Computed values

Task: estimate the r2SCAN ΔSCF on r2SCAN+rVV10 geometries result for a surface Ta atom (bonded to 5 N and H, and to C of the adsorbate; 0.6 Å below the adsorbate-free surface's top heavy atom; one of 2 alike) beside intact adsorbed AlEt3 on bare cubic TaN(100), distorted (coverage 0.65 per nm²) (remark: its lab check passed, but had no case like this; the thin slab distorts; the surface is metastable, as it has a lower form; the slab is probably too thin, so it may be 0.4 eV off).
Answer: Ta 4f7/2 binding energy shift relative to the substrate peak -0.15 eV, initial-state contribution to the Ta 4f7/2 core-level shift relative to the substrate peak -0.25 eV and core-hole screening contribution to the Ta 4f7/2 BE shift relative to the substrate signal 0.10 eV